First-principles data

Calculations on surface-bound CH₃N(CH₃)CH₂CH on silicon-terminated CoSi₂(111) with optB88-vdW//rev-vdW-DF2 (remark: the same calculation in rev-vdW-DF2 missed its lab check) yield a formation energy (against CH4(g), NH3(g) and H2(g)) of 2.58 eV. Calculations on cyclo-[C(C(CH)(CH₃))CHCHC(CH₂)CHCH] on Ru(0001) with r2SCAN+rVV10//rev-vdW-DF2 (remark: the same calculation in rev-vdW-DF2 missed its lab check) yield a formation energy (against CH4(g) and H2(g)) of 7.68 eV. With HISS, we obtain for fluorine substituting for oxygen in amorphous gallium zinc oxide with Ga:Zn = 1:2 (fourfold O site in the pristine host with Ga at 1.92 Å and Zn at 1.96, 1.99 and 2.09 Å, E_F = E_C, ½F₂ and ½O₂ as references) (remark: a learned potential made the glass; not checked against measurements; one site in one model; the ion has left its site, so it's more like an interstitial near a neutral vacancy; includes a lasting rearrangement of the glass) a formation energy (charge -1) of -0.81 eV. With rev-vdW-DF2, we obtain for the Mo₂N(001) slab (β phase, Mo/N termination) with Mo(HI)(NH)I₃ adsorbed (remark: this method missed its lab check; the program warned about an electronic state; some starts fell apart, so it may be short-lived) a formation energy (against Mo(s), HI(g), NH3(g) and H2(g)) of -6.45 eV. Calculations on CH2 adsorbed on Al-terminated θ-CuAl2(001) with RPBE//rev-vdW-DF2 (remark: the same calculation in rev-vdW-DF2 missed its lab check) yield a formation energy (against CH4(g) and H2(g)) of 0.57 eV. Calculations on RhCp adsorbed on Si-terminated MnP-type RhSi(011) (axes b < a < c) with RPBE//rev-vdW-DF2 (remark: the same calculation in rev-vdW-DF2 missed its lab check) yield a formation energy (against Rh(s), CH4(g) and H2(g)) of 5.38 eV. Calculations on CH₃CH₂O adsorbed on the Mo (110) facet with optB88-vdW//rev-vdW-DF2 (remark: the same calculation in rev-vdW-DF2 missed its lab check) yield a formation energy (against CH4(g), H2O(g) and H2(g)) of -0.27 eV. With PBEsol on r2SCAN geometries, we obtain for a neutral W vacancy in hexagonal WC (space group P6̄m2) (chemical potentials bounded by the elemental phases or spontaneous vacancy formation, competing compounds not considered) (remark: not checked against measurements) a formation energy (W-rich) of 6.75 eV and a formation energy (C-rich) of 6.26 eV.